{"formula": "BaTcO₃", "sg": "Pm-3m", "case": "double counting: following, bands: r2scan, kelvin: 600", "xc": "r²SCAN+DMFT at 600 K, paramagnetic", "paramagnet's largest lasting local moment along one axis by DMFT [μB]": 2.43, "largest instantaneous local moment along one axis by DMFT [μB]": 2.70}